Simulation summary

compound & space group & case & functional & result \\
\hline
δ′-dititanium nitride & - & (101) slab, Ti-terminated, with TiN beneath & DFT (r2SCAN) & outer atoms move out from slab middle (Ti) -0.12 Å \\
Ca$_2$MgO$_3$ & P$\bar{3}$m1 & (10$\bar{1}$1) slab, terminated by half a plane of O, with Ca, O and Mg beneath & DFT (r2SCAN) & outer atoms move out from slab middle (O) 0.12 Å \\
rocksalt cadmium(II) sulfide & - & (100) slab, CdS-terminated, with CdS beneath & DFT (r2SCAN) & outer atoms move out from slab middle (Cd) -0.10 Å; outer atoms move out from slab middle (S) 0.10 Å \\
DyZn$_2$ & Imma & (101) slab, terminated by 2 Zn, with Dy beneath & DFT (r2SCAN) & outer atoms move out from slab middle (Zn) -0.04 Å \\
Sr$_2$(O$_2$)F$_2$ & C2/m & (110) slab, SrF-terminated, with O beneath & DFT (r2SCAN) & outer atoms move out from slab middle (Sr) -0.14 Å; outer atoms move out from slab middle (F) 0.64 Å \\
calcium tungsten oxide (CaWO$_4$) & P2/c & (001) slab, O-terminated, with O beneath & DFT (r2SCAN) & outer atoms move out from slab middle (O) -0.22 Å \\
silicon dioxide (SiO$_2$) & C222$_1$ & (110) slab, O-terminated, with Si beneath & DFT (r2SCAN) & outer atoms move out from slab middle (O) -0.14 Å \\
SrCu$_4$Sn$_2$ & I4/mcm & (310) slab, Cu-terminated, with Sn beneath & DFT (r2SCAN) & outer atoms move out from slab middle (Cu) -0.25 Å \\
hexagonal yttrium disilicide & - & (10$\bar{1}$1) slab, Si-terminated, with Y beneath & DFT (r2SCAN) & outer atoms move out from slab middle (Si) 0.07 Å \\
Zr5N2 & C2/c & (100) surface, ending in Zr over N & DFT (r2SCAN) & outer atoms move out from slab middle (Zr) -0.27 Å \\
lacunar spinel AlV$_4$S$_8$ & F$\bar{4}$3m & (100) slab, terminated by 4 S, with 2 V beneath & DFT (r2SCAN) & outer atoms move out from slab middle (S) 0.06 Å \\
Mg2WO5 & Cmcm & (010) surface, ending in 2 O over 2 Mg & DFT (r2SCAN) & outer atoms move out from slab middle (O) 0.03 Å \\
Ba2Ta6O15(TeO3)2 & C2/m & (111) surface, ending in O over O, Te, O, Ba and O & DFT (r2SCAN) & outer atoms move out from slab middle (O) -0.19 Å \\
Bi2(SO4)3 & R-3 & (0001) surface, ending in BiO3 over S3O3 & DFT (r2SCAN) & outer atoms move out from slab middle (O) -0.23 Å; outer atoms move out from slab middle (Bi) -0.81 Å \\
SrLaI$_4$ & C2/c & (010) slab, terminated by 2 I, with Sr beneath & r²SCAN+rVV10 & outer atoms move out from slab middle (I) -0.02 Å \\
Ba$_2$VS$_4$ & P2$_1$/m & (010) slab, terminated by half a plane of S, with Ba$_2$VS$_2$ and 2 S beneath & r²SCAN+rVV10 & outer atoms move out from slab middle (S) -0.03 Å \\